Q: What does HISS give for oxygen vacancy (V_O) in amorphous indium gallium oxide with In:Ga = 3:1 (remark: a learned potential made the glass; not checked against measurements)?
A: The standard deviation over samples of the long-range migration barrier from the deepest site (charge +2) is 0.25 eV.

Task: estimate the DFT-r2SCAN result for interstitial H in amorphous In-Ga-Mg oxide (In:Ga:Mg = 1:1:1) (remark: a learned potential made the glass; the activation energy is too high, to judge by measurements on In-Ga-Zn oxides).
Answer: standard deviation over samples of the long-range migration barrier from the deepest site (charge +1) 0.29 eV

Task: estimate the DFT-HSE06 result for an O vacancy in amorphous In-Ga-Zn oxide (In:Ga:Zn = 5:1:3) (remark: a learned potential made the glass; not checked against measurements).
Answer: standard deviation over samples of the long-range migration barrier from the deepest site (charge +2) 0.18 eV